Simulation summary

BaRu2Ge2 (space group Fddd); r2SCAN meta-GGA; ⟨q_Bader⟩(Ba) 1.33 e; ⟨q_Bader⟩(Ru) -0.57 e; ⟨q_Bader⟩(Ge) -0.10 e
CrRh₅Pt₆ (space group Immm); r2SCAN meta-GGA; ⟨q_Bader⟩(Cr) 1.15 e; ⟨q_Bader⟩(Rh) 0.13 e; ⟨q_Bader⟩(Pt) -0.30 e
Rb₂SnO₂ (space group P2₁2₁2₁); r2SCAN meta-GGA; ⟨q_Bader⟩(Rb) 0.81 e; ⟨q_Bader⟩(Sn) 1.15 e; ⟨q_Bader⟩(O) -1.38 e
CeMg₅Ru₂ (space group P4₂/ncm); r2SCAN meta-GGA; ⟨q_Bader⟩(Ce) 0.81 e; ⟨q_Bader⟩(Mg) 1.33 e; ⟨q_Bader⟩(Ru) -3.73 e
ScRhCl₆ (space group C2); r2SCAN+rVV10; ⟨q_Bader⟩(Sc) 2.01 e; ⟨q_Bader⟩(Rh) 1.01 e; ⟨q_Bader⟩(Cl) -0.50 e
UCrGa₂ (space group P2₁/m); r2SCAN meta-GGA; ⟨q_Bader⟩(U) 0.88 e; ⟨q_Bader⟩(Cr) -0.01 e; ⟨q_Bader⟩(Ga) -0.43 e
Gd₃Cu₄Sn₄ (space group Immm); r2SCAN meta-GGA; ⟨q_Bader⟩(Gd) 1.49 e; ⟨q_Bader⟩(Cu) -0.35 e; ⟨q_Bader⟩(Sn) -0.77 e
CaNb₂Al₄ (space group I4/mmm); r2SCAN meta-GGA; ⟨q_Bader⟩(Ca) 1.31 e; ⟨q_Bader⟩(Nb) 0.01 e; ⟨q_Bader⟩(Al) -0.33 e
BiInSnCl₆ (space group P-31c); r2SCAN+rVV10; ⟨q_Bader⟩(Bi) 1.75 e; ⟨q_Bader⟩(In) 0.85 e; ⟨q_Bader⟩(Sn) 1.35 e; ⟨q_Bader⟩(Cl) -0.66 e
Ti₅TaAl₂ (space group Pbam); r2SCAN meta-GGA; ⟨q_Bader⟩(Ti) 0.63 e; ⟨q_Bader⟩(Ta) -1.21 e; ⟨q_Bader⟩(Al) -0.97 e
Na2ZnS2 (space group P21/c); r2SCAN meta-GGA; ⟨q_Bader⟩(Na) 0.86 e; ⟨q_Bader⟩(Zn) 0.89 e; ⟨q_Bader⟩(S) -1.30 e
V₄GaAl (space group P4/mmm); r2SCAN meta-GGA; ⟨q_Bader⟩(V) 0.22 e; ⟨q_Bader⟩(Ga) -0.78 e; ⟨q_Bader⟩(Al) -0.08 e